[TASK on r2SCAN geometries] In2O3 (Ia-3) with Se on 1.04% of the O sites (4.8×10²⁰ cm⁻³), periodic array of neutral dopants, at the undoped r2SCAN lattice, no spin-orbit coupling (remark: not checked against measurements): calculated mean energy of the third-lowest impurity band in the gap (above the valence band edge) = 0.73 eV, calculated bottom of the third-lowest impurity band in the gap (above the valence band edge) = 0.72 eV, calculated top of the third-lowest impurity band in the gap (above the valence band edge) = 0.750 eV, filling of the third-lowest impurity band in the gap = 100 %, share on Se of the third-lowest impurity band in the gap = 30 %, share on Se's neighbors of the third-lowest impurity band in the gap = 7 %